{"compound": "lithium platinum oxide (Li2PtO3)", "space_group": "C2/m", "system": "non-spin-polarized", "method": "r2SCAN", "mean atomic volume [Å³ per atom]": 9.4}
{"compound": "Sr2Ag2InH4", "space_group": "Immm", "method": "r2SCAN", "calculated E_g [eV]": 0.00}
{"compound": "manganese iron vanadium oxide (Mn2Fe3VO8)", "space_group": "C2/m", "method": "r²SCAN+U", "maximum on-site magnetic moment [μ_B]": 4.07, "saturation magnetization [T]": 1.21, "magnetic energy difference ΔE = E_other − E_FM (lowest-energy other order) [meV per magnetic atom]": 1.3}
{"compound": "cesium praseodymium zinc telluride (CsPrZnTe3)", "space_group": "Cmcm", "observed": "density = 5.379 g/cm³ (orthorhombic, 153 K, calculated from X-ray cell)", "method": "r2SCAN", "mass per unit volume [g/cc]": 5.13, "decomposition energy (negative if stable) [meV per atom]": -5}
{"compound": "Mn2IrPd", "space_group": "P4/mmm", "method": "PBE", "maximum on-site magnetic moment [μ_B]": 3.33, "saturation magnetization [T]": 0.00, "absolute DOS spin polarization at E_F [%]": 0.0, "magnetic energy difference ΔE = E_other − E_FM (lowest-energy other order) [meV per magnetic atom]": -326}
{"compound": "potassium copper oxide (KCuO2)", "space_group": "Cmcm", "method": "DD-r²SCANH with spin-orbit coupling", "calculated E_g [eV]": 4.27}
{"compound": "calcium chromium selenide (CaCr2Se4)", "space_group": "Fd-3m", "method": "r2SCAN", "formation energy from the elements [eV per atom]": -1.14}
{"compound": "rubidium protactinium tantalum selenide (Rb2PaTaSe6)", "space_group": "Fm-3m", "method": "r²SCAN+rVV10", "net magnetic moment μ [μB per atom]": 0.00}